First-principles data

| Compound | Symmetry | Functional | Volume per atom [Å³ per atom] |
|---|---|---|---|
| Co3Si2 | P-6m2 | MACE-MPA-0 (machine-learned potential) | 12.0 |
| YSc3InN5 | I4mm | DFT (r2SCAN) | 12.4 |
| Bi2Sb2Se3Te3 | Pm | PBE+D4 | 30.3 |
| intermetallic CoAg | P6_3/mmc | DFT (PBEsol) | 13.7 |